* Ta-Ni-Be compound Ta<sub>6</sub>Ni<sub>8</sub>Be<sub>15</sub> (Fm-3m, #225): r²SCAN net magnetization 0.00 μB per atom